Simulation summary

Compound; Space group; Case; Method; Remark; Result
D019 Ni₃Sn; -; substitutional indium impurity at the tin site, substituted fraction x = 1/6; optB88-vdW; doubtful: the average over energy may be far from the value at the Fermi level itself, and can even change the other way; average DOS within approximately ±0.4 eV of the Fermi level 0.862 states/eV per atom
orthorhombic Mo3 Nb1 Ta4; Pmmm, #47; -; r²SCAN; -; "lattice constant a 3.236 Å; lattice parameter b 4.580 Å; lattice parameter c 9.158 Å"
orthorhombic In1 La3 O6; Cmc2₁, #36; substitutional lead impurity at the indium site, substituted fraction x = 1/4; GGA-PBEsol; -; "cell spin magnetic moment 1 μB; maximum spin magnetic moment on a single atom 0.252 μB"
hexagonal Al3 Co1 Cu1 Hf3 Rh1; P6̄, #174; -; r2SCAN+SOC; -; average DOS within approximately ±0.4 eV of the Fermi level 0.377 states/eV per atom
CsRb3Gd4Se8; R-3m; -; GGA-PBEsol; -; "harmonic mean of the directional hole effective masses 0.384 m_0; Voigt–Reuss–Hill shear modulus 22.31 GPa; aggregate Young's modulus Y (VRH) 55.87 GPa; stiffness matrix element C11 69.66 GPa; stiffness matrix element C12 19.53 GPa; stiffness matrix element C13 23.07 GPa"
orthorhombic Ce1 Ga6 Ir2 La1; Amm2, #38; -; HSE06; -; average DOS within approximately ±0.4 eV of the Fermi level 0.565 states/eV per atom
La2Ni3PtSi3Ge; P-4m2; -; HISS; -; calculated E_g 0.0 eV
rhombohedral Ga3 Hf2 W1; R3̄m, #166; -; r²SCAN; -; bulk elastic modulus 159 GPa
trigonal Au2 Ga2 Sn1 Sr1 (112̄0) surface; P3̄m1, #164; 6.8 Å thick; r²SCAN; -; average DOS within approximately ±0.2 eV of the Fermi level 0.404 states/eV per atom
cubic Mo1 O2; Fm3̄m, #225; -; HSEsol; -; "calculated largest spacing between adjacent energy levels near the Fermi level 2.404 eV; calculated electronic gap between occupied and empty levels 2.404 eV; maximum spin magnetic moment on a single atom 1.464 μB"
trigonal Br6 K1 Na1 Te1 (112̄0) surface; P312, #149; 7.3 Å thick; LDA; doubtful: it includes the strain energy of another functional's geometry; surface energy γ 0.3 J/m2
monoclinic As1 Co2 P1 S2; Pm, #6; -; GW (G0W0@r2SCAN); doubtful; calculated E_g 1.0 eV